Simulation summary

| Crystal | Case | Theory | Remark | Result |
|---|---|---|---|---|
| CH2CH2OH adsorbed on the Mo(110) surface precovered with 1.8 × 10^14 CH2CHCHCH2/cm² | slab area 1.12 × 10⁻¹⁴ cm² per cell | optB88-vdW//rev-vdW-DF2 | the same calculation in rev-vdW-DF2 missed its lab check on clean surfaces; the layer has a lower arrangement that the search missed | formation energy (against CH4(g), H2O(g) and H2(g)) 1.09 eV; change in adsorption energy from the clean surface (positive if weaker) 0.21 eV |
| polar orthorhombic (Pca21) HfO2 with Y on 6.25% of the cation sites and H on 3.12% of the anion sites | stress-free, one quasi-random Hf30Y2O62H2 cell, uniform polarization reversal with oxygen crossing the cation planes, through Pbcm | PBEsol | the same calculation in r2SCAN+rVV10 missed its lab check; real films switch at far lower fields | intrinsic coercive field from the path's steepest slope (forward) 17.4 MV/cm; intrinsic coercive field from the path's steepest slope (backward) 17.4 MV/cm |
| Cd-for-W substitution in a freestanding 2H-phase WS2 monolayer | - | r2SCAN+rVV10 | not checked against measurements | formation energy when neutral (from hcp Cd and bcc W) 5.69 eV |
| amorphous InGaZnO_x (In/Ga/Zn molar ratio 1/4/1) | In atom (bonded to 5 O; 3.99 Å from the defect) at an O vacancy holding two H (charge +2; as one H on metal and a hydroxyl; the missing O was bonded to 2 Ga and 1 Zn; nearest metals Ga at 1.8 Å, Ga at 1.9 Å, Zn at 2.6 Å, Ga at 2.9 Å and Ga at 3.7 Å) | r2SCAN | such values missed their lab check, which had only other elements; a learned potential made the glass | quadrupole coupling C_Q of ¹¹⁵In -136 MHz; field-gradient asymmetry η 0.40 |
| a-Ga-Zn-O (cation ratio Ga:Zn = 1:2) | Zn atom (bonded to 4 O; 3.01 Å from the defect) at an O vacancy holding one H (charge -1; as H on metal; the missing O was bonded to 1 Ga and 3 Zn; nearest metals Zn at 1.7 Å, Ga at 1.9 Å, Zn at 1.9 Å, Zn at 2.0 Å and Zn at 3.5 Å) | HSE06 on r2SCAN geometries | such values missed their lab check; a learned potential made the glass; it may ionize in a larger cell; metals trap two of the electrons, and in HSE06 such forms are almost never as stable as charge +1 | quadrupole coupling C_Q of ⁶⁷Zn 14.7 MHz |
| O vacancy near the interface of amorphous Al2O3 on single-layer MoS2 | at a depth of 6.3 Å in amorphous Al2O3 from interface 2, 3-fold coordinated by Al | HSE06+D3(BJ) | one site in one model; shallow levels aren't counted; includes a wider rearrangement of the stack; a lower structure may be missing | stable charge across the gap of monolayer MoS2 2 e |
| hexagonal GeO2 | complex of Y incorporated on the Ge sublattice and Si incorporated on the Ge sublattice, charge -1, C1 symmetry, local vibrational mode: the 3rd highest of 7, in a phonon gap | PBEsol at r2SCAN's lattice | its lab check passed, but had no case like this; the structure may be metastable in r2SCAN | harmonic wavenumber 639 cm-1 |
| reaction Mo(N(CH3)2)4* → Mo(N(CH3)2)3* + N(CH3)2* on Mo/Si-terminated tetragonal MoSi2(110) | - | harmonic transition-state theory on rev-vdW-DF2 | this method missed its lab check on barriers | log10 of the forward rate constant in s⁻¹ (200 °C) 4.0; log10 of the forward rate constant in s⁻¹ (300 °C) 6.0; log10 of the forward rate constant in s⁻¹ (400 °C) 7.4; log10 of the backward rate constant in s⁻¹ (300 °C, per site at unit coverages) -2.3; log10 of the reaction probability per collision from the gas (300 °C) 0.0 |
| corundum (Al2O3) | complex of a H interstitial defect and Zr incorporated on the Al sublattice, charge +1, spin 1/2, about C1 symmetry, nucleus: Al with 6 O at 1.83 to 2.04 Å, 3.36 Å from the atom with the most spin | DD-PBE0 on HSE06 geometries | this charge is never the stable one | quadrupole coupling eQVzz/h of ²⁷Al 3.50 MHz; net spin on the atom (in its Voronoi cell) 0.005 electrons |
| (101)-oriented alpha-cristobalite SiO2 with 4.9 Q3 Si-OH surface sites per nm² | band of the rock of CH3 bonded to N (mixed with the antisymmetric N-C stretch of CH3 bonded to N; the 2nd highest in wavenumber of 3 such; 8 modes per cell) at the reacting site after the step O-H* + Mo(NMe2)4 → O-Mo(NMe2)3* + HNMe2, computational cell 1.6 nm² in area | PBEsol | such values missed their lab check in r2SCAN+rVV10; the product may have lower forms | harmonic wavenumber (intensity-weighted mean) 1025 cm-1 |
| aqueous InCl2(H2O)-NHIn(OH)2(H2O) + HF2⁻ reaction (In–N cleavage, InN cluster model) | 3 added explicit waters, c(etchant) = 1 mol/L, via initial addition of the new group to the metal | ωB97M-V/SMD//B3LYP-D4 | this method missed its lab check; the metal has fewer neighbors than in many solids, so may react far more easily than its film; the metal may hold too few waters; ωB97M-V's barriers on metals are below measured ones; forms with a further bridge, which can be much lower, were left out | gas-phase electronic part of the Gibbs energy barrier at 25 °C 22.5 kJ/mol; continuum solvation part of the Gibbs energy barrier at 25 °C 46.4 kJ/mol; zero-point part of the Gibbs energy barrier at 25 °C -3.4 kJ/mol; thermal enthalpy part of the Gibbs energy barrier at 25 °C -3.4 kJ/mol; entropic (-TΔS) part of the Gibbs energy barrier at 25 °C 7.2 kJ/mol |
| an N dangling bond (backed by three Ga) near the interface of SiO2 on the polar faces of GaN | 1.0 Å into the GaN from interface 2, the N face, (000-1), of GaN against SiO2, total charge +1, reaction: N-H + H on an anion → bare N + H2 | r2SCAN | one path at one site in one model; not checked against measurements | energy of the initial state relative to the neutral dangling bond alone, H2 in the gas and a hole at the valence edge of GaN -4.12 eV |